Crystal & Space group & System & Functional & Remark & Result \\
\hline
wurtzite AlN doped with 8.33% Dy on the cation sites & - & zero external stress, random alloy modelled by one Al$_{44}$Dy$_4$N$_{48}$ SQS & DFT (PBEsol) & not checked against measurements & lattice constant a 3.174 Å; lattice constant c 5.031 Å \\
amorphous Si$_3$N$_4$ (NH$_2$: 4.3 nm⁻², NH: 4.3 nm⁻²) & - & surface N atom (bonded to H and Si, and to C of the adsorbate; 0.3 Å below the adsorbate-free surface's top heavy atom) beside reacted RuCpEt(CO)2 (inserted into a surface Si-N bond), θ = 0.86 nm⁻² & HSE06 ΔSCF on r2SCAN+rVV10 geometries & its lab check passed, but had no case like this; one small patch, and a learned potential made the glass; the surface is metastable, as it has a lower form; other products may be lower & core-level N 1s binding energy (from the vacuum level of the adsorbate-free surface, calibrated to one measured line) 402.61 eV; core-level N 1s binding-energy shift (relative to the substrate's own line) 1.54 eV \\
gaseous SiH2(OMe) & - & name: dihydrido(methoxo)silicon & ωB97X-D3(BJ) & - & highest Hirshfeld spin population on one lone H on the central Si 0.07; Hirshfeld spin population on the methoxo ligand 0.12 \\
H at an interstitial site in amorphous In-Zn oxide (In:Zn = 1:1 at. ratio) & - & 162-atom supercell, sample 1, E$_F$ at the CBM, referenced to ½H$_2$ & HSE06 hybrid DFT & a learned potential made the glass; not checked against measurements; includes a lasting rearrangement of the glass & formation energy at the most stable site (charge -1, as a hydroxyl beside two trapped electrons) -0.42 eV \\
amorphous In-Ga-Zn oxide (In:Ga:Zn = 5:1:6) & - & O atom (neighbours Zn at 2.11 Å (which has 4 O), In at 2.14 Å (5 O), In at 2.15 Å (4 O), In at 2.17 Å (6 O); 2.61 Å from the defect) at an O vacancy (charge +1; the missing O was bonded to 1 In and 3 Zn; nearest metals Zn at 1.8 Å, In at 2.0 Å, Zn at 2.5 Å, Zn at 2.8 Å and Zn at 3.7 Å) & LAK on r2SCAN geometries & not checked against measurements; a learned potential made the glass; it may ionize in a larger cell; this form is never the stable one in HSE06 & isotropic ¹⁷O hyperfine coupling -73.2 MHz; principal ¹⁷O hyperfine value (smallest in size) -60.8 MHz; principal ¹⁷O hyperfine value (middle in size) -61.1 MHz; principal ¹⁷O hyperfine value (largest in size) -97.7 MHz \\
reaction MoH2Cp2* + O* → MoH2(cyclo[CCHCHCHCH])(Cp)* + OH* on Mo(110) & - & - & harmonic transition-state theory on RPBE//rev-vdW-DF2 & - & log10 of the backward rate constant in s⁻¹ (300 °C, per site at unit coverages) 1.1 \\
formation of [PtCl3(H2O)]⁻ from [PtCl2(H2O)2] and Cl⁻ in water with release of H2O & - & - & ωB97M-V/C-PCM//B3LYP-D4 with no outer waters & the same calculation in ωB97M-V/SMD missed its lab check & log10 of the binding constant at 25 °C 9.7 \\
Cl in place of one N atom 2.4 Å below the N-terminated ε-TaN(10-11) surface & - & - & rev-vdW-DF2 & this method missed its lab check on pure metals; metastable, as the impurity lies over 1 eV lower away from the site & substitution energy (Cl taken from gaseous HCl minus ½ H2, N returned to gaseous NH3 minus 3/2 H2) 5.36 eV; segregation energy (from the like site 4.8 Å deep, negative if this site is favored) -0.33 eV \\
amorphous HfO$_2$ film surface with an areal OH density of 6.7/nm² & - & full inhibitor layer of hexanethiol (bound by HexSH + OH* → C6H13S* + H2O), surface cell area 1.19 nm², 4.2 molecules nm⁻² & r2SCAN+rVV10 & one patch of a glass that a learned potential made; the full layer is unfavourable at 200 °C and 100 Pa & highest occupied level of the slab (relative to vacuum) -5.34 eV; lowest unoccupied level of the slab (relative to vacuum) -1.97 eV \\
gaseous ZnEt2(AsH3)⁻ & - & doublet, anion of: (arsine)diethylzinc & ωB97X-D3(BJ) & the ion is at best metastable & Hirshfeld charge on the Zn atom 0.31 e; Hirshfeld charge on each ethyl ligand -0.41 e; Hirshfeld charge on the arsine ligand -0.49 e; Hirshfeld spin population on the Zn atom 0.15; Hirshfeld spin population on each ethyl ligand 0.04; Hirshfeld spin population on the arsine ligand 0.77 \\
Al & Fm-3m & free-standing 1.83 nm thick (110) film, 13 atomic layers & r2SCAN meta-GGA & - & relaxed interlayer spacing (layers 1 and 2 from the top) 1.319 Å; relaxed interlayer spacing (layers 2 and 3 from the top) 1.450 Å; relaxed interlayer spacing (layers 3 and 4 from the top) 1.393 Å \\
SiCH3 adsorbate on Si-terminated RhSi(011) with the MnP structure (lattice axes b < a < c) & - & - & r2SCAN+rVV10//rev-vdW-DF2 & the same calculation in rev-vdW-DF2 missed its lab check & formation energy (against CH4(g), SiH4(g) and H2(g)) -0.51 eV \\